[r2SCAN with HSE06 band edges] HfN/ZnSe(110) (remark: this method failed a lab check: a barrier's change between two contacts on one III–V crystal; this method failed a lab check: a barrier's change between two nitrides or other such compounds on Si or Ge): Ec − EF at the interface = 0.827 eV, EF − Ev at the interface = 1.46 eV
[r2SCAN+rVV10] I4/m Ti5Se4(100) on F-43m GaAs(110): shortest film–substrate distance = 2.54 Å, interface dipole (ID) = -1.17 eV
[DFT (r2SCAN)] RhGe/CdTe(110): interfacial energy per unit area (γ_int) = 1.02 J/m²
[r2SCAN+rVV10] cubic Ni₃Si(100) with a hexagonal WN(0001) overlayer, coincidence cell 2: interfacial work of separation = 6.64 J/m², shortest film–substrate distance = 2.43 Å, contact potential difference Φ(WN) − Φ(Ni₃Si) = 0.234 eV